| compound | symmetry | system | theory | remark | result |
|---|---|---|---|---|---|
| BaAgSb | P63/mmc | Sb vacancy, in the growth that favours it most | r2SCAN+rVV10 with HSE06 band edges | - | formation energy with Fermi level at valence band top (charge +2) 2.15 eV; formation energy with Fermi level at valence band top (charge +1) 1.38 eV |
| zinc gallium sulfide | P4̄2m, #111 | vacant Zn site, defect formation energy minimized over growth conditions | r2SCAN with HSE06 band edges | further charges may be stable | formation energy with Fermi level at valence band top (charge +2) -0.07 eV; formation energy with Fermi level at valence band top (charge 0) 1.52 eV; formation energy with Fermi level at valence band top (charge -1) 2.71 eV; formation energy with Fermi level at valence band top (charge -2) 4.39 eV |
| Sc2GeTe | P63/mmc | - | DFT-r2SCAN | - | volume 23 Å³ per atom |
| Cu2 Hg1 In2 S5 | Cm, #8 | H interstitial, defect formation energy minimized over growth conditions | r2SCAN with HSE06 band edges | - | formation energy with Fermi level in mid gap 1.08 eV |
| Mn₀.₇₅Zr₀.₂₅Pt₃ | Pm3̄m, #221 | random solid solution | DFT-r2SCAN | - | volume 15 Å³ per atom |
| α-hafnium tungstate | - | N substituting for O, 12b site (0.04, 0.81, 0.82) | r2SCAN with HSE06 band edges | - | unpaired electrons (charge +3) 0.00; unpaired electrons (charge +2) 1; unpaired electrons (charge +1) 0.00; unpaired electrons (charge 0) 1; unpaired electrons (charge -1) 0.00 |
| elemental silicon | - | substitutional Te dopant | r2SCAN with HSE06 band edges | further charges may be stable | zero phonon line (hole capture at charge +1) 0.65 eV; relaxation energy (hole capture at charge +1) 0.05 eV; emission peak if radiative (hole capture at charge +1) 0.60 eV; emission width at 300 K (hole capture at charge +1) 0.12 eV |
| As2 Ca1 O6 | P3̄1m, #162 | C substituting for O | DFT-HSE06 | - | transition level above valence band (+4/+2) 2.41 eV; transition level below conduction band (+4/+2) 3.30 eV; transition level above valence band (+2/+1) 2.98 eV; transition level below conduction band (+2/+1) 2.73 eV; transition level above valence band (+1/0) 3.13 eV; transition level below conduction band (+1/0) 2.58 eV |
| orthorhombic-II hafnium dioxide | - | C substituting for O, Wyckoff site 4c, atomic coordinates 0.48, 0.25, 0.84 | DFT-HSE06 | further charges may be stable | transition level above valence band (-1/-2) 3.16 eV; transition level below conduction band (-1/-2) 1.82 eV |
| Cu1 In2 P1 S2 | I4̄m2, #119 | (100) surface, Cu1 In2 P1 S2 termination above Cu1 In2 P1 S2, from the bulk band edges | DFT-r2SCAN | - | ionization energy 4.9 eV |
| K2NiF4-type Ca2GeO4 | I4/mmm | (001) surface, ending in O over Ca, from the bulk band edges | DFT-HSE06 | - | ionization energy 5.3 eV |
| diamond (carbon) | - | C interstitial | DFT-r2SCAN | - | transition level above valence band (+1/0) 0.59 eV; transition level above valence band (0/-1) 3.67 eV; transition level above valence band (-1/-2) 4.73 eV |